When the aqueous reaction B(NH2)2(NHB(NH2)2) + H3PO4 → B(NH2)3 + P(O)(OH)2(OB(NH2)2) (undissociated molecules at 1 mol/L in pure water, no explicit solvent) is calculated with LC-ωPBE-D3(BJ)/SMD//B3LYP-D4 (remark: checked against only a few measurements), the reaction free energy at 25 °C is -51.7 kJ/mol.
We ran PBEsol on C_Si substitutional defect at the coincidence-site interface of tetragonal-phase MoSi₂(110) and N-terminated WC-structured TaN(0001) (0.71 nm² of interface per solute atom, surface cell ratio 4:9, relative rotation 0.1°, residual TaN strain 2.8% / 2.5%) (remark: the same calculation in r2SCAN missed its lab check; an idealized interface, with no sites tried inside the TaN; the fracture surfaces are metastable) and found that its ΔW_sep per solute atom (Rice-Wang), solute on the MoSi₂ fracture surface, negative for embrittlement is -1.85 eV.
We ran RPBE on O diffusion along the Σ19 (331)[1-10] symmetric tilt grain boundary in fcc Cu (remark: the same calculation in r2SCAN missed its lab check) and found that its oxygen interstitial migration energy in the [11̄0] direction is 0.14 eV and its oxygen interstitial migration energy in the [116̄] direction is 1.01 eV.
We ran r2SCAN+rVV10 on the reaction O-H* + (O)2InMe* → (O)3In* + CH4 (later ligand exchange; following O-H* + InMe3 → O-InMe2* + CH4 and then O-H* + O-InMe2* → (O)2InMe* + CH4; the grafted In is bonded to three O of the surface) on hydroxylated bixbyite In2O3(111), with 3.4 bridging OH per nm² (1.78 nm² cell) (remark: charge probably enters the slab's conduction band, so it's sensitive to the k-mesh and method; may be largely strain) and found that its difference in zero-point energy between the separated products and the reactant state (products minus reactant) is -0.06 eV.
We ran LAK on r2SCAN geometries on an O atom (bonded to 1 In, 1 Ga and 2 Zn at 1.94 to 2.22 Å) in amorphous mixed oxide of indium, gallium and zinc in the atomic proportions 1:4:1 (quenched, defect-free, sample ID 5) (remark: such values missed their lab check; a learned potential made the glass; the sign means little, as η is near 1) and found that its ¹⁷O quadrupole coupling constant (C_Q) is 2.38 MHz.
When an O atom (bonded to 4 Zn at 1.96 to 2.08 Å) (the lower in coupling of 2 such) in amorphous In-Zn oxide (In:Zn = 1:5) (defect-free, quenched sample 5) is calculated with r2SCAN with semicore states (remark: such values missed their lab check; a learned potential made the glass), the ¹⁷O quadrupole coupling constant (C_Q) is -3.44 MHz.
When a Si atom (in C3H9ClSbSiTe; bonded to 3 C and Te) of the adsorbed product of the step O-SbCl2* + Te(SiMe3)2 → O-SbCl(Te(SiMe3))* + SiMe3Cl (earlier: SbCl3 binds at O-H and loses Cl as HCl) on α-cristobalite SiO₂(101) with 4.9 Q³ silanols/nm² (at a coverage of 0.61/nm²) is calculated with HSE06 ΔSCF on r2SCAN+rVV10 geometries (remark: its lab check passed, but had no case like this; the product may have lower forms; less sure, as electrons probably drifted into a level that the hole pulls down), the EB(Si 2p3/2) (adsorbate-free surface E_vac = 0, calibrated to one experimental line) is 105.82 eV and the Si 2p3/2 core-level shift with respect to the substrate line is -2.87 eV.
When Ti impurity at the coincidence-matched Mo(110)/bilayer-graphene heterointerface (one solute in every 1.12 nm², 16:22 surface cells coincident, 6.2° twist, graphene lattice strained by -0.1% and -2.6%) is calculated with r2SCAN+rVV10 (remark: the same calculation in r2SCAN missed its lab check; an idealized interface, with no sites tried inside the graphene), the Rice-Wang embrittlement energy per solute atom, signed negative for embrittlers and positive for cohesion enhancers, solute ending up on the Mo fracture surface is 0.42 eV and the W_sep(segregated) − W_sep(clean), solute on the Mo free surface is 0.06 J m⁻².
We ran RPBE on r2SCAN geometries on Cr hopping between interstitial positions in cubic HfC (Fm3̄m, #225) (remark: not checked against measurements) and found that its activation energy for migration in three dimensions is 1.36 eV and its highest saddle-point energy along the Cr diffusion path relative to bulk Cr is 8.05 eV.
We ran r²SCAN on a near-interfacial V_Si center in a HfO₂-on-Si(001) stack (8.5 Å into the Si from interface 2, the lower (001) face of Si against HfO2, at a site bonded to 4 Si) (remark: one site in one model; a nearby site is lower; a lower state of another sort isn't counted; the same calculation in HSE06 missed its lab check) and found that its effective U for charge state +1 is 0.39 eV, its effective U for charge state 0 is 0.47 eV, its effective U for charge state -1 is 0.34 eV and its effective U for charge state -2 is 0.62 eV.
We ran HSE06 ΔSCF on r2SCAN+rVV10 geometries on a surface O atom (bonded to H and 2 Hf; 0.1 Å above the adsorbate-free surface's top heavy atom) beside reacted H2O2 (split into HO2 (on Hf) and H (on O)) on clean (001) face of HfO₂ in the monoclinic phase (at a coverage of 0.95/nm²) (remark: its lab check passed, but had no case like this; the surface is metastable, as it has a lower form; other products may be lower) and found that its EB(O 1s) (adsorbate-free surface E_vac = 0, calibrated to one experimental line) is 537.42 eV and its O 1s core-level shift with respect to the substrate line is 1.38 eV.
We ran PBEsol on Hf₀.₇₅Zr₀.₂₅O₂ in the tetragonal P42/nmc phase with 3.12% titanium substitution on the cation sublattice (fully relaxed, single Hf₂₃Zr₈TiO₆₄ SQS) (remark: not checked against measurements) and found that its pseudocubic short-axis length is 5.047 Å, its bpc (apc ≤ bpc ≤ cpc) is 5.047 Å and its longest pseudocubic lattice constant is 5.170 Å.
We ran PBEsol on rescaled r2SCAN geometries on a free-standing 2.03 nm diameter [100] nanowire of orthorhombic TiSi₂ (Fddd, #70) (a shortest and c longest, Ti₃₇Si₇₄ per period, 111 atoms in total) (remark: this method missed its lab check on elements' work functions) and found that its work function is 4.19 eV.
When cubic ZnS (F-43m) with In/(In+Zn) = 6.25% (1.6×10²¹ cm⁻³) (neutral dopants in a periodic supercell, undoped r2SCAN lattice parameters, without SOC) is calculated with TASK on r2SCAN geometries (remark: not checked against measurements), the total spin moment per impurity is 1 μ_B, the local magnetization on In is 0.21 μ_B and the moment carried by the atoms neighbouring indium is 0.36 μ_B.
We ran rev-vdW-DF2 on SiH₂Cl₂ on Si-terminated Mo₃Si(110) with 14.8 F atoms per nm² preadsorbed (1.35 nm² of surface per periodic cell) (remark: the surface itself rearranges; the layer rearranges into a lower form than its reference; it may split as it lands; may include a further rebuilding of the surface) and found that its Bader net charge Q_ads is 0.03 e, its adsorption-induced work function change is -0.17 eV and its highest adsorbate normal-mode frequency (harmonic approximation) is 2227 cm⁻¹.
When H₂ on NH-precovered Rh(111) (7.9 NH/nm²) (1.01 nm² of surface per periodic cell) is calculated with r2SCAN+rVV10//rev-vdW-DF2 (remark: the same calculation in rev-vdW-DF2 missed its lab check on clean surfaces; it may split as it lands; the slab's lower magnetic state isn't used; it binds differently on the clean surface), the shift in adsorption energy vs. the clean surface (positive if weaker) is 0.53 eV.